Calculated properties

When FeGaAl (space group Pmmm) is calculated with DFT-r2SCAN, the density is 5.46 g/cm³, the energy above competing phases is 12 meV/atom, the cohesive energy is 3.87 eV/atom and the states at Fermi level is 0.09 per eV per atom.
When AgZn$_{2}$O(BO$_{3}$) (space group P2$_{1}$/c) is calculated with DFT-r2SCAN, the density is 4.72 g/cm³, the energy above competing phases is 78 meV/atom and the cohesive energy is 4.52 eV/atom.
We ran DFT-r2SCAN on YTa$_{3}$O$_{9}$ (space group P2$_{1}$/m) and found that its density is 8.01 g/cm³, its energy above competing phases is 1 meV/atom and its cohesive energy is 7.43 eV/atom.
We ran DFT-r2SCAN on CaZn$_{2}$N$_{2}$ (space group P-3m1) and found that its density is 5.38 g/cm³, its energy above competing phases is -94 meV/atom and its cohesive energy is 3.46 eV/atom.
We ran DFT-r2SCAN on Ti$_{4}$ZnGa$_{3}$ (space group Fmmm) and found that its density is 6.30 g/cm³, its energy above competing phases is 12 meV/atom, its cohesive energy is 4.06 eV/atom and its states at Fermi level is 0.67 per eV per atom.
When ZnSb2F8 (space group P21/c) is calculated with optB86b-vdW, the density is 4.82 g/cm³ and the energy above competing phases is 29 meV/atom.
When Sc$_{8}$CoCu$_{2}$ (space group C2/m) is calculated with DFT-r2SCAN, the density is 4.12 g/cm³, the energy above competing phases is 2 meV/atom, the cohesive energy is 4.23 eV/atom and the states at Fermi level is 0.53 per eV per atom.
We ran DFT-r2SCAN on Th$_{2}$NiSi$_{3}$ (space group P-6m2) and found that its density is 8.47 g/cm³, its energy above competing phases is 67 meV/atom, its cohesive energy is 5.90 eV/atom and its states at Fermi level is 0.27 per eV per atom.
When Li$_{2}$CuSn (space group F-43m) is calculated with DFT-r2SCAN, the density is 5.32 g/cm³, the energy above competing phases is -11 meV/atom, the cohesive energy is 2.91 eV/atom and the states at Fermi level is 0.25 per eV per atom.
Experimentally, SrCu2O2 (I41/amd) has a density of 5.54 g/cm³ (single crystal, X-ray density, X-ray diffraction). When SrCu$_{2}$O$_{2}$ (space group I4$_{1}$/amd) is calculated with r2SCAN+U, the density is 5.64 g/cm³ and the energy above competing phases is -11 meV/atom.
When BaSr$_{2}$Y$_{2}$Cu$_{2}$PtO$_{10}$ (space group Cm) is calculated with r2SCAN+U, the density is 6.51 g/cm³ and the energy above competing phases is 14 meV/atom.
When NiIr$_{3}$O$_{6}$ (space group P2/m) is calculated with DFT-r2SCAN, the density is 11.07 g/cm³, the energy above competing phases is 147 meV/atom, the cohesive energy is 5.10 eV/atom and the states at Fermi level is 0.29 per eV per atom.